Calculated properties

crystal & system & functional & remark & shortest Nb-Nb distance within the cluster [Å] & shortest distance to a surface N atom [Å] & net Bader charge on the cluster [e] & net Hirshfeld spin moment on the cluster [μB] & adhesion energy against the free cluster frozen in this shape (positive if bound) [eV] \\
\hline
4-atom Nb cluster on the unpassivated (001) surface of β-Mo$_{2}$N-type tetragonal W$_{2}$N & lowest flat-lying form & PBEsol & the surface is metastable, as it has a lower form & 2.66 & 2.03 & 1.35 & 0.0 & 16.15 \\